Computed values

Q: What does DFT-PBEsol give for a neutral Ti-on-Au antisite defect in AuFe4Ti in F-43m (24-atom cell) (remark: doubtful)?
A: The DOS within ~0.4 eV of E_F is 0.960 states/eV per atom, the spin polarization near E_F is -16.07 %, the total spin magnetic moment of the cell is 24.41 μB and the largest atomic spin magnetic moment is 1.790 μB.

Q: What does DFT-r2SCAN give for a neutral N vacancy defect (site 2 of 2) in Hf8C3N3S2 in P-3m1 (48-atom cell)?
A: The DOS within ~0.4 eV of E_F is 0.300 states/eV per atom.

Q: What does DFT-r2SCAN give for the (10-11) surface of WPd4 in R-3m (9.5 Å film)?
A: The DOS within ~0.2 eV of E_F is 1.226 states/eV per atom.

Task: estimate the DFT (LDA) result for NaCaCrH6 in F-43m.
Answer: largest atomic spin magnetic moment 3.138 μB

Q: What does DFT-r2SCAN give for a neutral Cu vacancy defect in Cu4SrAs2 in P4_2/mnm (28-atom cell)?
A: The mean outward relaxation of the nearest neighbours around the defect is 0.012 Å and the displacement d_max of the most displaced host atom is 0.095 Å.

Q: What does DFT-HSE06 give for a neutral La vacancy defect in RuLa2N3 in Immm (30-atom cell, from the pure elements) (remark: doubtful: it includes the strain energy of another functional's geometry)?
A: The E_f is 7.40 eV.

Q: What does DFT-r2SCAN give for the (10-10) surface of MnCoGe in P63/mmc (7.0 Å film)?
A: The DOS within ~0.2 eV of E_F is 0.642 states/eV per atom, the spin polarization near E_F is -16.77 % and the largest atomic spin magnetic moment is 3.679 μB.

Q: What does r2SCAN+rVV10 give for a (001)-oriented Ni4MgAs2 surface in P4_2/mnm (9.1 Å film)?
A: The calculated band-gap energy is 0.00 eV.